Calculated properties

* Cr2O5 in P-1, #2: r2SCAN Néel transition temperature 81 K [expt.: Cr2O5 (phase not stated): Néel temperature 100 K]
* Na4CuAuP2 in C2/m, #12: r2SCAN shifted to the HSE06 gap optical absorption coefficient for vertical transitions at a wavelength of 589 nm 27 per μm
* Y4CTe2 in C2/m, #12: r2SCAN+rVV10 net magnetic moment μ 0.0 Bohr magnetons per atom
* V3Mn2Rh in P4/mmm, #123: r2SCAN (remark: may be wrong, to judge by measurements) magnon stiffness 13400 meV Å², Aex 47 pJ/m
* Si(110) deposited on trigonal SiO2(10-10): r2SCAN+rVV10 closest atomic contact across the interface 1.66 Å
* Fm-3m AcH2(110) on I-42d MgGeP2(001): r2SCAN+rVV10 (remark: this method failed a lab check: work of separation) work per unit area to separate the interface into two free surfaces 2.15 J/m²
* SrCa2Te3 in Immm, #71, Sr_{i} defect: r2SCAN+rVV10 with HSE06 band edges (remark: further charges may be stable) (+/2+) double donor level above the valence band 2.18 eV, (+/2+) double donor level below the conduction band 0.15 eV, (0/+) donor level above the valence band 2.29 eV, (0/+) donor level below the conduction band 0.04 eV
* Tc5Si3 in I4/mcm, #140: r2SCAN unscreened plasma energy (minimum over polarisation directions) 2.51 eV, position of the lowest plasmon resonance 23.67 eV, energy width ΔE of the hyperbolic window 0.00 eV
* Ca2Ta2O7 in C2/m, #12, W_{Ta} defect, at the allowed chemical potentials that minimize its formation energy: r2SCAN with HSE06 band edges (remark: further charges may be stable) defect formation enthalpy with the Fermi energy at midgap -0.37 eV
* TiSnO4 in Cm, O vacancy, site 2a at 0.12 0 0.78: DD-RSH-CAM (remark: further charges may be stable) (+/2+) double donor level below the conduction band 1.15 eV
* KTlHgSe2 in Pccm, #49: r2SCAN+rVV10 principal component of the electric field gradient at the mercury site -74.0 ×10²¹ V/m², asymmetry parameter of the electric field gradient at Hg 0.04, Hg quadrupolar coupling constant CQ (absolute value) 692 MHz, highest NQR transition frequency for Hg 346 MHz
* AuSb2S2 in P21/m, #11: r2SCAN+SOC (remark: The undoped crystal's own electrons and holes change the coefficient by 10 μV/K or more up to 10²¹ per cm³ at 300 K, up to 10²¹ at 600 K and up to 10²¹ at 900 K, and the second set's often at heavier doping and lower temperature too. Those values hang on the overlap, and on giving electrons and holes the same relaxation time. r2SCAN can close a real gap. HSE06 gives these bands no gap) Seebeck coefficient S of the undoped material at 300 K 2 uV/K, Seebeck coefficient S of the undoped material at 600 K 4 uV/K, Seebeck coefficient S of the undoped material at 900 K 5 uV/K